First-principles data

Compound	Case	Functional	Remark	Result
(2×1)-O/Mo(110) with 1/2 ML of O at 3-fold sites	reaction Hf(NMe2)4 → C8H23HfN4* + H* (by C-H scission, with the H going to the surface's O; Hf(NMe2)4 = tetrakis(dimethylamido)hafnium), lateral cell area: 1.12 nm²	r2SCAN+rVV10	other bonds change too	interatomic distance across the newly formed H–O bond in the relaxed product 0.96 Å
a-MoO3 surface (4.1 OH nm⁻²) representing the native oxide of molybdenum	reaction Ru(tmm)(CO)3 → C7H5O3Ru* + H* (by C-H scission; Ru(tmm)(CO)3 = tricarbonyl(trimethylenemethane)ruthenium), lateral cell area: 1.46 nm²	r2SCAN+rVV10	one patch of a glass that a learned potential made; other bonds change too	interatomic distance across the newly formed H–O bond in the relaxed product 1.00 Å; interatomic distance across the newly formed C–O bond in the relaxed product 1.35 Å
methyl-terminated amorphous SiO2 with residual OH (2.8 Si-CH3 and 1.4 OH per nm²), a model of SiOCH	reaction toluidine → C7H8N* + H* (by N-H scission, opening one of the surface's Si-O bonds; toluidine = p-toluidine), lateral cell area: 1.45 nm²	r2SCAN+rVV10	one patch of a glass that a learned potential made; the slab may have a lower form	interatomic distance across the newly formed H–O bond in the relaxed product 0.99 Å; interatomic distance across the newly formed N–Si bond in the relaxed product 1.74 Å
amorphous Al2O3 with 7.2×10¹⁴ OH/cm²	reaction C3H9Si* + H2 → C3H10Si + H* at a full inhibitor layer of chlorotrimethylsilane (bound by SiMe3Cl + H* → SiC3H9* + HCl; 2.7 per nm²), lateral cell area: 1.11 nm²	r2SCAN+rVV10	one patch of a glass that a learned potential made; the slab has a lower form	interatomic distance across the newly formed H–O bond in the relaxed product 0.96 Å
amorphous HfO2 with 6.7 OH per nm², carrying the product of O-H* + RuO4 → O-RuO3(OH)*	reaction RuO3(OH)* + H2 → (RuO3(OH)·H2)* (with its H-H bond parted), lateral cell area: 1.19 nm²	r2SCAN+rVV10	one patch of a glass that a learned potential made	length of the new H-O bond in the product (shorter of two) 0.97 Å; length of the new H-O bond in the product (longer of two) 0.99 Å
Cu2O(100) model of the Cu native oxide, with 5.6 bridging OH sites per nm²	reaction Ru(PhEt)(Et-chd) → C16H21Ru* + H* (by C-H scission; Ru(PhEt)(Et-chd) = (1-ethyl-1,4-cyclohexadiene)(ethylbenzene)ruthenium), lateral cell area: 1.43 nm²	r2SCAN+rVV10	-	interatomic distance across the newly formed H–O bond in the relaxed product 0.99 Å; interatomic distance across the newly formed C–Cu bond in the relaxed product 1.89 Å
non-crystalline RuO2 skin on Ru(0001) carrying 3.8 OH groups per nm² (native oxide of ruthenium, modelled)	reaction BuSH → SBu* + H* (by S-H scission; BuSH = butanethiol), lateral cell area: 1.57 nm²	r2SCAN+rVV10	one patch of a glass that a learned potential made	interatomic distance across the newly formed H–O bond in the relaxed product 1.02 Å